First-principles data

TiCuS2 [No. 31] was studied in r2SCAN+rVV10 (remark: the magnetic order is undecided), where its net moment equals 0.00 μB per atom.